When an N dangling bond (backed by two Si and one Ga) near the interface of Si3N4 on the polar faces of Al0.25Ga0.75N (1.4 Å into the amorphous Si3N4 from interface 1, the metal face, (0001), of Al0.25Ga0.75N against Si3N4) is calculated with HISS (remark: one site in one model; the same calculation in HSE06 missed its lab check), the thermodynamic charge transition level ε(0/-1) referenced to the Al0.25Ga0.75N valence band maximum is 1.17 eV. When a three-Ga-backed N dangling-bond trap near the Al2O3-on-Al0.25Ga0.75N(0001) interface (1.2 Å into the Al0.25Ga0.75N from interface 2, the N face, (000-1), of Al0.25Ga0.75N against Al2O3) is calculated with HISS (remark: one site in one model; the same calculation in HSE06 failed its lab check on Si and SiC), the thermodynamic charge transition level ε(0/-1) referenced to the Al0.25Ga0.75N valence band maximum is 1.99 eV.